Calculations on the (111) cubic MoNi20Zn2B6 surface [F-43m] with r2SCAN (remark: on the Ni6Zn side of (111), O next to Ni, H to Mo and Ni) yield an EFS(H2O dissociation, adjacent fragments, r²SCAN) of -1.42 eV. With r2SCAN, we obtain for the (103) tetragonal Co3RuPd2 surface [P4/mmm] (remark: on (103), O next to Co, H to Co and Ru) an EFS(H2O dissociation, adjacent fragments, r²SCAN) of -1.22 eV. With r2SCAN, we obtain for the (111) tetragonal Pt2NiAl surface [P4/mmm] (remark: on (111), O next to Al and Ni, H to Ni and Pt) an EFS(H2O dissociation, adjacent fragments, r²SCAN) of -0.99 eV.